DFT results

Q: What does HSE06@PBE give for a neutral aluminum-on-indium antisite defect (site 3 of 4) in ordered In0.8Al0.2As0.2P0.8 (Cm) (30-atom cell)?
A: The calculated widest gap near the Fermi level is 1.222 eV and the calculated gap between filled and empty levels is 1.222 eV.